1. CoPdP (P4/nmm), r2SCAN-relaxed structure: LAK + Boltzmann transport with a constant mean free path (remark: not checked against measurements) three-axis average of the transverse orbital MR at a field-mean free path product of 100 T nm 2.0 %, three-axis average of the transverse orbital MR at a field-mean free path product of 1000 T nm 73 %, longitudinal Lorentz-force magnetoresistance Δρ/ρ0 (three-axis mean, B × mean free path = 100 T nm) 1.6 %, longitudinal Lorentz-force magnetoresistance Δρ/ρ0 (three-axis mean, B × mean free path = 1000 T nm) 49 %
2. β-Ga2O3, Ga–C complex (Ga_i–C_O), charge +3, on the Ga site with 4 O at 1.84 to 1.87 Å and the O site with 3 Ga at 1.84 to 1.94 Å, atom: O with 1 C at 1.56 Å and 3 Ga at 1.98 to 2.17 Å, 1.6 Å from the defect: HSE06 ΔSCF on r2SCAN geometries (remark: such values missed their lab check) ΔEB(O 1s) relative to the same site in the perfect lattice 2.69 eV, O 1s core-level shift with respect to the site-averaged pristine bulk value 2.82 eV
3. a 3-layer stack of BN in Ab Bc Cb stacking, sites lettered from the bottom, anions in capitals: rev-vdW-DF2 with spin-orbit coupling (remark: not checked against measurements) site-averaged electrostatic potential difference φ_2 − φ_1 (layers indexed bottom to top) 159.0 mV, site-averaged electrostatic potential difference φ_3 − φ_2 (layers indexed bottom to top) -22.6 mV
4. isolated Ru adatom on Ru(0001) with 0.25 ML of Pb substituted into the surface layer: RPBE (remark: not checked against measurements; the adatom is metastable, as it's lower once it enters or rearranges the surface; the added element's arrangement is assumed) hopping diffusion barrier E_hop along the lowest-barrier direction 1.139 eV, adatom–surface atom exchange barrier, Eex 1.289 eV
5. CH3CH(CH3)O adsorbed on Ni(111): rev-vdW-DF2 d(O_ads–Ni_surf), shortest 1.95 angstrom, adsorbate C–C bond length 1.52 angstrom, length of the C–O bond in the adsorbed state 1.46 angstrom
6. reaction C2* → 2 C* on Si-terminated PtSi(011) (axes b < a < c): harmonic transition-state theory on RPBE//rev-vdW-DF2 (remark: the surface itself rearranges) log10(k1/s⁻¹), forward step, T = 200 °C -17.0, log10(k1/s⁻¹), forward step, T = 300 °C -11.8, log10(k1/s⁻¹), forward step, T = 400 °C -8.2, log10 of the site-normalized backward rate constant in s⁻¹ at unit coverages, 300 °C 3.9
7. cubic Sc2O3 (Ia-3), interstitial F (F_i), at the chemical-potential limit giving the lowest formation energy, Δμ(F) = -3.14 eV (elemental reference): r2SCAN with HSE06 band edges (remark: a lower state may be missing; the guest may have taken a host atom's site; not checked against measurements) E_f(q = +3, EF = E_VBM) -0.08 eV, E_f(q = +1, EF = E_VBM) 0.70 eV
8. antipolar Pbca-ZrO2 with 12.5% of the host cations replaced by gallium and 3.12% of the oxygen sites left vacant to compensate, zero stress, one Zr28Ga4O62 special quasirandom structure (SQS): DFT (LDA) (remark: not checked against measurements) minimum pseudocubic lattice parameter 4.972 angstrom, intermediate axis length of the pseudocubic unit cell 5.017 angstrom, longest pseudocubic axis 5.162 angstrom